First-principles data

1. NbCu$_2$(100) surface [I4/mmm], t$_{film}$ = 8.1 Å: PBEsol specific surface energy 2.34 J m⁻²